PBEsol+DMFT run on TaZrCrRu in P4mm, #99, in the unit cell of TaNbCrRu finished: max. long-lived d moment (PM state) = 0.439 μB, largest instantaneous d-shell magnetic moment = 1.927 μB, mass enhancement m*/m = 1.304
PBEsol+DMFT run on VInF₃ in Pm3̄m, #221, -3% biaxial strain in (111), no Poisson relaxation finished: max. long-lived d moment (PM state) = 2.950 μB, largest instantaneous d-shell magnetic moment = 2.990 μB